DFT results

PBEsol+D3(BJ) gives In2SnPb (space group I-4m2) (remark: doubtful) an average electron speed at the Fermi level of 9.663 10⁵ m/s.

MACE-MPA-0 (machine-learned potential) gives Mg3HgS4 (space group P-43m) ((110)-plane biaxial strain: +2%) an elastic strain energy of 5.421 meV/atom and an average in-plane stress (tensile positive) of 1.796 GPa.

HSE gives BaSrAgBi (space group F-43m) (at 4 GPa) a computed lowest direct band-gap energy E_dir of 0.748 eV.

HSE predicts that CsPSSe2 (space group Immm) (uniaxial strain ε = -1.6% along [100]) has a volume per atom of 35.5 Å³/atom.

GGA-PBEsol predicts that Sn3Te2Se (space group R32) has a formation energy per atom of -0.21 eV atom⁻¹.

GGA-PBEsol gives Nb4B2SnSe (space group P-6m2) a single-crystal elastic constant C33 of 272.2 GPa, a single-crystal elastic constant C44 of 140.8 GPa, a Voigt-Reuss-Hill Poisson ratio ν_VRH of 0.259, a longitudinal acoustic velocity (polycrystalline average) of 6.176 km/s, an isotropic aggregate V_S of 3.522 km/s and a Debye temperature derived from elastic moduli of 468.0 K.

HSE gives ScZrRuCo (space group P4mm) (remark: without LO-TO splitting) a highest Γ-point phonon frequency of 317 cm⁻¹.

LAK predicts that half-Heusler TiPtGe (space group F-43m) has a volume per atom of 18.0 Å³/atom.

r²SCAN predicts that fluorite-type PtSn2 (space group Fm-3m) has an electron-phonon resistivity at 300 K of 11.9 μΩ·cm.

PET-MAD-S 1.6 (machine-learned potential) predicts that Ga4Al (space group C2/m) has a bulk elastic modulus of 58 GPa.

MACE-MPA-0 (machine-learned potential) gives YScIrZn (space group F-43m) a formation energy per atom of -0.64 eV atom⁻¹.

LDA predicts that vanadium(IV) telluride (VTe2) (space group R3m) (in the unit cell of TaTe2) has a density of states N(E) averaged over approximately E_F ± 0.2 eV of 0.579 states/eV per atom, an average electron speed at the Fermi level of 1.988 10⁵ m/s, a spin polarization near the Fermi level of -49.06 % and a largest local magnetic moment (spin contribution) of 0.813 μB.

HSE gives V2Fe (space group P-3m1) (on the lattice of V2Ru) a computed bandgap energy of 0.00 eV.

PBEsol+DMFT gives D03-ordered triiron aluminide (under biaxial strain of +3.6% in the (111) plane, other dimensions fixed) a maximum dynamically screened moment of a d shell in the paramagnetic state of 2.383 μB and a maximum equal-time d-shell moment of 2.657 μB.

MACE-MPA-0 (machine-learned potential) predicts that Ba2ZrTaO6 (space group P4/mmm) has a G_H of 75.39 GPa, an E_Hill of 193.6 GPa, a single-crystal elastic constant C11 of 244.9 GPa, a single-crystal elastic constant C12 of 112.8 GPa, a single-crystal elastic constant C13 of 88.05 GPa and a single-crystal elastic constant C33 of 275.5 GPa.

optB86b-vdW gives Ti2PtRe (space group P4/mmm) a volume per atom of 15.1 Å³/atom.